HfSnS3 (R-3, No. 148) by r2SCAN meta-GGA → mass density 5.09 g/cm3, energy above the convex hull of competing phases 92 meV per atom, cohesive energy 4.90 eV atom⁻¹ [experimental value: HfSnS3 (orthorhombic, Pnma): density 5.578 g/cm³ (calculated from X-ray cell)]
Pt2Ag (P-3m1, No. 164), (0001) slab by r²SCAN+rVV10 → WF 5.9 eV
LuScBr4Cl2 (C2/m, No. 12) by r²SCAN+rVV10 → bulk modulus K 20 GPa
ScIrSi (Pnma, No. 62) by r2SCAN meta-GGA → magnetization M 0.0 μB/atom